DFT results

| Crystal | Symmetry | System | Method | Remark | Result |
|---|---|---|---|---|---|
| TiP2S6 | R3, rhombohedral | neutral interstitial Li atom, calculated in a cell of 36 atoms | r²SCANh | - | theoretical widest band gap in the vicinity of the Fermi level 1.265 eV; total spin magnetic moment of the cell 1 Bohr magnetons; maximum site-projected spin moment 0.310 Bohr magnetons |
| AgPd2Y4(10-11) surface | R-3m, rhombohedral | 4.2 Å thick film | HISS | - | theoretical Eg 0.00 eV |
| VCrFeSi | F-43m | (110) surface, 6.0 Å film | rMS-RPBEl | doubtful: it includes the strain energy of another functional's geometry | E_surf 2.49 J m-2 |
| In5YLa4(110) surface | P4/mmm, tetragonal | 5.4 Å thick film | r²SCAN+D3(BJ)+SOC | - | work function φ 2.92 eV |